Computed values

Sc-doped tetragonal (P42/nmc) HfO2 with Sc on 6.25% of cation sites and compensating vacancies on 1.56% of O sites, εxx = εyy = -3% referred to the polar phase's (111) plane, this phase's own lowest-energy orientation, one SQS realization, Hf30Sc2O63 by r2SCAN+rVV10 (remark: this method missed its lab check; the tetragonal cell is distorted, and is tetragonal only on average) -> ΔE vs. polar Pca21 film -27.8 meV per formula unit
polar orthorhombic (Pca21) ZrO2 with Nd on 6.25% of the cation sites and compensating vacancies on 1.56% of the O sites, εxx = εyy = -2% referred to the polar phase's (001) plane, this phase's own lowest-energy orientation, one SQS realization, Zr30Nd2O63 by PBEsol (remark: not checked against measurements) -> ΔE vs. polar Pca21 film -22.4 meV per formula unit
monoclinic (P21/c) HfO2 with Y on 6.25% of the cation sites and compensating vacancies on 1.56% of the O sites, clamped to the polar phase's (001) plane at +1% biaxial strain, in its own lowest orientation, one quasi-random Hf30Y2O63 cell by HSE06 on r2SCAN+rVV10 geometries (remark: not checked against measurements) -> ΔE vs. polar Pca21 film -51.0 meV per formula unit
P42/nmc tetragonal Hf0.5Zr0.5O2:N (3.12% of anion sites) with charge-compensating V_O (1.56% of O sites), εxx = εyy = 0% referred to the polar phase's (001) plane, this phase's own lowest-energy orientation, one SQS realization, Hf16Zr16O61N2 by LDA (remark: the same calculation in r2SCAN+rVV10 missed its lab check) -> ΔE vs. polar Pca21 film 28.3 meV per formula unit
antipolar Pbca phase of Hf0.5Zr0.5O2 with Sc substituted on 12.5% of the cation sites and 3.12% of the O sites vacant for charge compensation, εxx = εyy = -2% referred to the polar phase's (001) plane, this phase's own lowest-energy orientation, one SQS realization, Hf14Zr14Sc4O62 by r²SCAN (remark: not checked against measurements; the polar phase is strongly distorted) -> ΔE vs. polar Pca21 film -34.7 meV per formula unit
antipolar orthorhombic Pbca Hf0.5Zr0.5O2 with an uncompensated oxygen-vacancy concentration of 1.56% of O sites, εxx = εyy = 0% referred to the polar phase's (111) plane, this phase's own lowest-energy orientation, one SQS realization, Hf16Zr16O63 by r2SCAN+rVV10 (remark: not checked against measurements) -> ΔE vs. polar Pca21 film -17.6 meV per formula unit
non-polar orthorhombic (Pbcn) HfO2 with Al on 12.5% of the cation sites and compensating vacancies on 3.12% of the O sites, clamped to the polar phase's (001) plane at 0% biaxial strain, in its own lowest orientation, one quasi-random Hf28Al4O62 cell by r2SCAN+rVV10 (remark: not checked against measurements; a more distorted form of the stress-free polar phase is lower) -> ΔE vs. polar Pca21 film 35.3 meV per formula unit
polar orthorhombic (Pca21) ZrO2 with Ga on 6.25% of the cation sites and compensating vacancies on 1.56% of the O sites, clamped to the polar phase's (001) plane at -1% biaxial strain, in its own lowest orientation, one quasi-random Zr30Ga2O63 cell by PBEsol (remark: not checked against measurements) -> ΔE vs. polar Pca21 film 0.0 meV per formula unit
polar orthorhombic (Pca21) Hf0.5Zr0.5O2 with La on 12.5% of the cation sites and compensating vacancies on 3.12% of the O sites, εxx = εyy = 0% referred to the polar phase's (111) plane, this phase's own lowest-energy orientation, one SQS realization, Hf14Zr14La4O62 by r²SCAN (remark: not checked against measurements) -> ΔE vs. polar Pca21 film 0.0 meV per formula unit
polar orthorhombic (Pca21) Hf0.5Zr0.5O2 with Sr on 3.12% of the cation sites and compensating vacancies on 1.56% of the O sites, εxx = εyy = -1% referred to the polar phase's (001) plane, this phase's own lowest-energy orientation, one SQS realization, Zr16Hf15SrO63 by HSE06 on r2SCAN+rVV10 geometries (remark: not checked against measurements) -> ΔE vs. polar Pca21 film 0.0 meV per formula unit
antipolar orthorhombic (Pbca) HfO2 with Nd on 6.25% of the cation sites and compensating vacancies on 1.56% of the O sites, clamped to the polar phase's (111) plane at +2% biaxial strain, in its own lowest orientation, one quasi-random Hf30Nd2O63 cell by r2SCAN+rVV10 (remark: not checked against measurements) -> ΔE vs. polar Pca21 film -17.7 meV per formula unit
polar orthorhombic (Pca21) ZrO2 with La on 6.25% of the cation sites and compensating vacancies on 1.56% of the O sites, εxx = εyy = +3% referred to the polar phase's (001) plane, this phase's own lowest-energy orientation, one SQS realization, Zr30La2O63 by PBEsol (remark: not checked against measurements) -> ΔE vs. polar Pca21 film -22.1 meV per formula unit